DFT results

[scalar-relativistic CCSD(T)] isolated neutral Mg–Sn diatomic system, lowest electronic state found, head-on collision, by centre-of-mass energy (remark: not checked against measurements): r_min at 3000 eV = 0.3524 angstrom
[scalar-relativistic MP2] isolated neutral Co–Ge diatomic system, lowest electronic state found, head-on collision, by centre-of-mass energy (remark: not checked against measurements; far from CCSD(T), as second order isn't enough): r_min at 1 eV = 1.540 angstrom, r_min at 3 eV = 1.488 angstrom, r_min at 10 eV = 1.374 angstrom, r_min at 30 eV = 1.205 angstrom
[scalar-relativistic LDA] isolated neutral Ir–Ir diatomic system, lowest electronic state found, head-on collision, by centre-of-mass energy (remark: not checked against measurements; lacks spin-orbit coupling, which matters here): r_min at 1 eV = 1.706 angstrom, r_min at 3 eV = 1.667 angstrom, r_min at 10 eV = 1.569 angstrom, r_min at 30 eV = 1.424 angstrom, r_min at 100 eV = 1.215 angstrom, r_min at 300 eV = 1.002 angstrom
[scalar-relativistic MP2] isolated neutral Ni–Tc diatomic system, lowest electronic state found, head-on collision, by centre-of-mass energy (remark: not checked against measurements; less sure, as one determinant describes the pair poorly; far from CCSD(T), as second order isn't enough): r_min at 1 eV = 1.619 angstrom, r_min at 3 eV = 1.548 angstrom, r_min at 10 eV = 1.404 angstrom, r_min at 30 eV = 1.237 angstrom
[scalar-relativistic ωB97M-V] an isolated pair of neutral He and Au atoms, lowest electronic state found, head-on collision, by centre-of-mass energy (remark: not checked against measurements): r_min at 1000 eV = 0.3054 angstrom, r_min at 3000 eV = 0.1864 angstrom
[scalar-relativistic MP2] isolated neutral Fe–Rb diatomic system, lowest electronic state found, head-on collision, by centre-of-mass energy (remark: not checked against measurements; less sure, as one determinant describes the pair poorly; far from CCSD(T), as second order isn't enough): r_min at 10 eV = 1.525 angstrom
[scalar-relativistic r²SCAN] isolated neutral Zn–Os diatomic system, lowest electronic state found, head-on collision, by centre-of-mass energy (remark: not checked against measurements; lacks spin-orbit coupling, which matters here): r_min at 1 eV = 1.943 angstrom, r_min at 3 eV = 1.823 angstrom, r_min at 10 eV = 1.608 angstrom, r_min at 30 eV = 1.372 angstrom, r_min at 100 eV = 1.104 angstrom
[scalar-relativistic MP2] isolated neutral Fe–Pt diatomic system, lowest electronic state found, head-on collision, by centre-of-mass energy (remark: not checked against measurements; lacks spin-orbit coupling, which matters here; less sure, as one determinant describes the pair poorly): r_min at 1 eV = 1.745 angstrom, r_min at 3 eV = 1.674 angstrom, r_min at 10 eV = 1.505 angstrom
[scalar-relativistic CCSD(T)] an isolated pair of neutral Cl and I atoms, lowest electronic state found, head-on collision, by centre-of-mass energy (remark: not checked against measurements): r_min at 1000 eV = 0.593 angstrom
[scalar-relativistic r²SCAN] isolated neutral Ni–Rb diatomic system, lowest electronic state found, head-on collision, by centre-of-mass energy (remark: not checked against measurements): r_min at 1000 eV = 0.588 angstrom, r_min at 3000 eV = 0.4082 angstrom
[scalar-relativistic r²SCAN] isolated neutral C–P diatomic system, lowest electronic state found, head-on collision, by centre-of-mass energy (remark: not checked against measurements): r_min at 1000 eV = 0.296 angstrom, r_min at 3000 eV = 0.1667 angstrom
[scalar-relativistic Hartree-Fock] isolated neutral Rh–Ta diatomic system, lowest electronic state found, head-on collision, by centre-of-mass energy (remark: not checked against measurements): r_min at 300 eV = 0.943 angstrom, r_min at 1000 eV = 0.717 angstrom, r_min at 3000 eV = 0.529 angstrom